Computed values

r²SCAN molecular dynamics gives the recoil ejection of AlF2 from the surface of AlN(0001) surface with F at three-quarter coverage with respect to the top Al layer (kick along the outward normal to the group AlF2 as a whole with ligands that it shared with its neighbours, which has 3 Al-N and 2 F-Al bonds to the surface and whose Al lies 1.69 Å below the highest atom, 1.00 nm² cell at 0 K, one trajectory after a recoil of 18.94 eV) an AlF<sub>2</sub> displacement along the outward normal at t = 7.31 fs of 0.53 Å, an AlF<sub>2</sub> displacement along the outward normal at t = 15.2 fs of 1.04 Å, an AlF<sub>2</sub> displacement along the outward normal at t = 23.63 fs of 1.51 Å, an AlF<sub>2</sub> displacement along the outward normal at t = 35.3 fs of 2.07 Å, an AlF<sub>2</sub> displacement along the outward normal at t = 47.17 fs of 2.56 Å and an AlF<sub>2</sub> displacement along the outward normal at t = 60.28 fs of 3.02 Å.